First-principles data

1. InGaZnO4 (amorphous), Zn atom (with a share of the trapped electrons; neighbours O at 1.96, 2.03 and 2.05 Å; nearest metal In at 2.67 Å; 1.94 Å from the defect) at an O vacancy holding one H (charge -1; as H on metal; the missing O was bonded to 1 In, 1 Ga and 1 Zn; nearest metals In at 1.8 Å, Zn at 1.9 Å, Ga at 2.1 Å, In at 2.7 Å and In at 3.5 Å): HSE06 on r2SCAN geometries (remark: such values missed their lab check; a learned potential made the glass; it may ionize in a larger cell; metals trap two of the electrons, and in HSE06 such forms are almost never as stable as charge +1) ⁶⁷Zn quadrupolar coupling constant C_Q 31.6 MHz, EFG asymmetry parameter η 0.17